With HSE06 on r2SCAN geometries, we obtain for an O atom (bonded to 2 In and 1 Ga; to 2 In, 1 Ga and 1 Zn without the defect; 2.59 Å from the defect) at an O vacancy holding one H (charge -1; as H on metal; the missing O was bonded to 1 In, 2 Ga and 1 Zn; nearest metals Zn at 1.8 Å, Ga at 2.2 Å, Ga at 2.4 Å, In at 2.5 Å and Ga at 2.9 Å) in a-InGaZnO4 (remark: such values missed their lab check; a learned potential made the glass; it may ionize in a larger cell; metals trap two of the electrons, and in HSE06 such forms are almost never as stable as charge +1; includes a lasting rearrangement of the glass) a ¹⁷O C_Q of 6.12 MHz.
With a collision-limit estimate on ωB97M-V//PBE0-D3(BJ), we obtain for the gas-phase reaction InMe3(PMe3) → InMe3 + PMe3 (remark: not checked against measurements) an upper bound on log10(k∞/s⁻¹) at 200 °C of 10.6, an upper bound on log10(k∞/s⁻¹) at 300 °C of 11.9 and an upper bound on log10(k∞/s⁻¹) at 400 °C of 12.8.
Calculations on a surface Si atom (bonded to 3 Si, and to O of the adsorbate; 3.1 Å below the adsorbate-free surface's top heavy atom; one of 4 alike) beside reacted RuO4 (split into Ru (on Si) and 4 × O (on Si)) on Si(100)-(2×1), with one Cl on each dimer atom (coverage 0.85 per nm²) with r2SCAN on r2SCAN+rVV10 geometries (remark: other products may be lower) yield an initial-state Bader charge of Si (no core hole) of 0.56 e, a final-state partial charge on Si from Bader analysis, including the charge of the core hole of -0.43 e and an initial-state Si 2p3/2 CLS range over like atoms (max − min) of 0.11 eV.
With optB88-vdW//rev-vdW-DF2, we obtain for the surface reaction Ti(NH3)F_ads → Ti(NH3)_ads + F_ads on TiN(100), N/Ti termination (remark: this method puts whole depositions too far uphill) a ΔEr (each adsorbed species calculated separately) of 1.15 eV.
With r2SCAN+rVV10, we obtain for Al(OMe)3 adsorbed on bare Cu(111) (coverage 1.14 per nm², intact) a shortest Al_ads–Cu_surf bond distance of 2.46 Å, a shortest O_ads–Cu_surf bond distance of 2.06 Å, a largest change in Al-O bond length on adsorption of 0.093 Å, a largest change in C-O bond length on adsorption of 0.017 Å and a largest change in C-H bond length on adsorption of 0.010 Å.
Calculations on MoOCl4* dissociation to MoOCl3* + Cl* on C2H5/Mo(110) with 3.6 C2H5 species/nm² (1.12 nm² cell) with optB88-vdW//rev-vdW-DF2 (remark: the same calculation in rev-vdW-DF2 missed its lab check on clean surfaces' barriers; the layer rearranges into a higher form than its reference, and a lower one may exist; the clean surface's value is doubtful) yield a transition-state destabilisation relative to the clean surface, both energies referenced to the gas (positive = less stable) of 0.33 eV.
With ωB97M-V/SMD//B3LYP-D4, we obtain for the first transition state in the aqueous cleavage of the Ta-O bond of TaO(OH)2-OTaO(OH)2 (a cluster model of Ta2O5) by NH2OH (by its O) (3 further explicit waters, etchant at 1 mol/L, a path on which the metal first binds the new group; at this point: Ta-O forms and H transfer) a Ta(central)–O(leaving) Wiberg index of 0.91, an IAO partial charge of the central Ta of 2.00 e, a leaving O atom charge (IAO) of -0.83 e and a Wiberg bond order of the Ta–O bond being formed of 0.08.
With r2SCAN+rVV10, we obtain for the (11-20)-plane 180° domain wall of wz-Al0.875La0.125N (the armchair inversion boundary, one random arrangement of 240 sites) an Al mean bond length (domain interior) of 1.918 Å, a La mean bond length (domain interior) of 2.353 Å, a lav(Al), domain wall of 1.913 Å and a lav(La), domain wall of 2.357 Å.
Calculations on CH3NCN on Si-terminated CoSi2(111) with rev-vdW-DF2 yield a net Bader charge of the adsorbate of -1.42 e, a ΔΦ upon adsorption (1 adsorbate per 1.12 nm²) of -0.65 eV and an ω_max of the adsorbate (harmonic) of 3040 1/cm.
With RPBE on r2SCAN geometries, we obtain for one impact of a neutral 6.8 eV Xe atom on clean (111) surface of platinum (incident at 30° from the normal, on a line that passes 2.00 Å from Pt at the top and 1.15 Å from Pt at the top, slab at 0 K, at the moment of the greatest force on the projectile) (remark: not checked against measurements; one trajectory, not a mean) a potential energy change ΔE_pot from the resting slab and far-off projectile of 4.59 eV.
With ωB97M-V/C-PCM//B3LYP-D4, we obtain for the aqueous oxidation of the Si-Si bond of SiH(SiH3)F-SiH3 (a cluster model of silicon) by HO2⁻ (3 further explicit waters, etchant at 1 mol/L, multistep oxidation) (remark: this method missed its lab check) a ΔG of the reactant complex vs. separated reactants (25 °C) of 11.7 kJ/mol, a G(first intermediate, adduct) − G(separated reactants) at 25 °C of 6.7 kJ/mol, a Gibbs energy of the second transition state relative to the separated reactants (Si-O forms and Si-O breaks, 25 °C) of 10.2 kJ/mol, a Gibbs energy of the second intermediate relative to the separated reactants (with the bond whole, 25 °C) of -6.2 kJ/mol, a Gibbs energy of the third transition state relative to the separated reactants (Si-O forms and Si-O breaks, 25 °C) of 13.1 kJ/mol and a G(INT3, adduct) − G(separated reactants) at 25 °C of -40.6 kJ/mol.
With HISS, we obtain for a Si dangling bond (backed by two Si and one O) with added NH2 near the interface of HfO2/SiO2 on Si(001) (0.6 Å into the Si from interface 1, the upper (001) face of Si against SiO2) (remark: one site in one model; the site was built around H, so may be tight; a lower structure may be missing; not checked against measurements) a passivation reaction energy (negative if exothermic) exchanging atoms with N2 molecules and H2 molecules (Fermi level at mid-gap of Si) of -2.65 eV and a passivation energy with NH3, releasing 1/2 H2 (negative if exothermic, Fermi level at Si midgap) of -1.42 eV.